First-principles data

Crystal, System, Theory, Remark, Bader charge of Ba (at the transition state of migration) [e], Net spin moment (at the transition state of migration) [μB], Distance from Ba to its nearest atom (at the transition state of migration) [Å], Strain energy of the glass (at the transition state of migration) [eV]
"barium interstitial in hydrogenated silicon nitride glass (SiN:H), 20 at.% hydrogen", "0 charge state, average over supercells", DFT-r2SCAN, the glass is a bond-switching model, 1.52, 0, 2.32, 7.50
barium interstitial in amorphous Si3N4, "0 charge state, average over supercells", DFT-r2SCAN, a learned potential made the glass, 1.38, 0, 2.37, 9.27